First-principles data

| Crystal | Symmetry | Method | Magnetic moment [μ_B/atom] |
|---|---|---|---|
| Zr2FeCo2 | Immm | WC | 0.54 |